Computed values

With r2SCAN ΔSCF on r2SCAN+rVV10 geometries, we obtain for a surface Ta atom (bonded to H and 5 N; 0.6 Å below the adsorbate-free surface's top heavy atom; one of 3 alike) beside intact adsorbed Si2H6 on distorted, bare (100) slab of cubic TaN (coverage 0.65 per nm²) (remark: its lab check passed, but had no case like this; the thin slab distorts; the surface is metastable, as it has a lower form; the slab is probably too thin, so it may be 0.4 eV off; at best metastable, as a reacted form is lower) a Ta 4f7/2 BE shift from the substrate signal of -0.24 eV, an initial-state component of the Ta 4f7/2 binding energy shift with respect to the substrate line of -0.35 eV and a final-state relaxation term in BE(Ta 4f7/2) − BE(substrate Ta 4f7/2) of 0.11 eV.